Computed values

When N-site O in cubic K3P6N11 [No. 213] (Wyckoff position 12d at (0.12, 0.2, 0.45)) is calculated with HSE06, the charge-state transition level (+1/-1) referenced to the VBM is 3.62 eV and the charge-state transition level (+1/-1) under the CBM is 1.78 eV.
When the (10-11) surface of Mg2Rh3Sb2 [R3m] (ending in Sb over Rh, Mg, Rh, Sb and Rh) is calculated with r2SCAN, the workfunction is 4.49 eV.
When Se-site F in monoclinic ordered CuGaSe0.5S1.5 [No. 5] (defect formation energy minimized over growth conditions) is calculated with r2SCAN with HSE06 band edges, the formation energy (E_F = E_g/2) is 1.56 eV.
We ran r2SCAN on hexagonal La2CoSi3 (20-21) [No. 191] (CoSi3 termination above 4 La) and found that its γ_surf is 1.15 J m-2.
When the (001) surface of ScPS4 [P-1] (ending in S over S and S, from the bulk band edges) is calculated with r2SCAN+rVV10, the ionization potential (IP) is 6.61 eV.
When a complex of N-site C and a Ga monovacancy in wurtzite GaN is calculated with HSE06 (remark: C_N–v_Ga(+4) can rearrange into a lower defect; C_N–v_Ga can rearrange into a lower defect; the host may rearrange around C_N(+3)), the E_bind for Fermi energy at the valence band edge (isolated defects minus complex) is 6.10 eV.
When N on P's site in skutterudite IrP3 [Im-3] is calculated with r2SCAN with HSE06 band edges, the charge-state transition level (0/-1) referenced to the VBM is 0.09 eV, the charge-state transition level (0/-1) under the CBM is 0.64 eV, the charge-state transition level (-1/-2) referenced to the VBM is 0.50 eV and the charge-state transition level (-1/-2) under the CBM is 0.22 eV.
When S vacancy in LaCuOS [P4/nmm] is calculated with r2SCAN with HSE06 band edges (remark: further charges may be stable), the full width at half maximum of the emission band at room temperature for hole capture at charge -2 is 0.37 eV.